Computed values

## β-trisilicon tetranitride, (V<sub>Si</sub> + H<sub>i</sub>) complex, total magnetic moment 0 μB for q = -1 and 1 μB for q = -2, metastable configuration at q = -1
DD-r2SCAN results
remark: a lower electronic state was found; one charge is never the lowest (negative U); such values missed their lab check
vertical optical emission energy, conduction band to defect, charge -1 before capture: 5.65 eV
vertical photoionization energy for electron emission from charge state -2: 6.58 eV
vertical emission energy for radiative hole capture at charge state -2: 0.37 eV
vertical photoionisation energy for hole release from charge state -1: 1.30 eV

## amorphous In-Ga oxide (In:Ga = 3:1), In atom (bonded to 5 O and 1 H; to 5 O without the defect; 2.25 Å from the defect) at interstitial H (charge -1; as H on metal; nearest metals Ga at 1.7 Å, In at 2.3 Å, Ga at 2.9 Å, Ga at 3.2 Å and In at 3.3 Å)
r²SCAN results
remark: such values missed their lab check, which had only other elements; a learned potential made the glass; usually not the lowest form at this charge
¹¹⁵In NQCC (C_Q): -119 MHz
electric field gradient asymmetry parameter: 0.73

## (110) face of silicon with one hydrogen atom bonded to each outermost atom, recoil ejection of H from the surface, PKA: outermost H, H-Si bonds to the surface: 1, polar angle 25° from the outward normal, random unblocked azimuth, 1.25 nm² cell, 0 K
PBEsol on r2SCAN geometries results
remark: the same calculation in r2SCAN missed its lab check on differences between elements' cohesive energies
rigid dissociation energy for loss of neutral H (no atoms relaxed): 3.49 eV

## aluminium nitride (AlN), point defect Ca<sub>Al</sub>, charge +1, spin 1, about Cs symmetry, nucleus: N with 4 Al at 1.85 to 1.90 Å, 2.82 Å from the atom with the most spin, mean of 2 alike
HSE results
isotropic part of the nitrogen-14 hyperfine tensor: 1.61 MHz
¹⁴N dipolar HFCC A<sub>dip</sub> (A∥ = A<sub>iso</sub> + 2A_dip): 1.63 MHz
¹⁴N nuclear quadrupole coupling constant: 0.16 MHz
asymmetry parameter η: 0.55
∫(ρ↑ − ρ↓) dV over the atom's Voronoi cell: 0.057 electrons
integrated s spin density inside the atomic PAW sphere: 0.002 electrons

## amorphous In-Zn oxide (In:Zn = 2:1), In atom (bonded to 6 O; 2.75 Å from the defect) at interstitial H (charge -1; as a hydroxyl; nearest metals Zn at 2.4 Å, In at 2.5 Å, Zn at 2.6 Å, In at 2.8 Å and In at 3.1 Å)
LAK on r2SCAN geometries results
remark: such values missed their lab check, which had only other elements; a learned potential made the glass; metals trap two of the electrons, and in HSE06 such forms are almost never as stable as charge +1; includes a lasting rearrangement of the glass; the sign means little, as η is near 1
¹¹⁵In NQCC (C_Q): -151 MHz

## Al-terminated θ-CuAl<sub>2</sub>(001) surface with one Al atom at 2.3 Å depth replaced by Sc
RPBE on rescaled rev-vdW-DF2 geometries results
remark: the same calculation in rev-vdW-DF2 missed its lab check on pure metals
E<sub>f</sub>(Sc_Al) with respect to solid Sc and Al: -0.49 eV
E<sub>seg</sub> (vs. equivalent site 4.7 Å deep, negative when this site is preferred): 0.24 eV

## titanium carbosilicide (Ti<sub>3</sub>SiC<sub>2</sub>) in P6<sub>3</sub>/mmc, oxygen hopping between interstitial positions, in its stable configuration O displaces C and occupies its site, at the highest-energy transition state for 3D diffusion, O coordinated by 1 C and 4 Ti
r²SCAN results
q<sub>Bader</sub>(O): -1.08 e
Bader atomic volume of oxygen: 7.3 Å3

## indium monoarsenide (InAs) in F-43m, sheared along [11-2] on (111), cell otherwise free to relax
r²SCAN results
In-As bond length (most elongated bond of this type) under a shear strain of 38.5%: 2.721 Å
In-As bond length (most elongated bond of this type) under a shear strain of 42%: 2.731 Å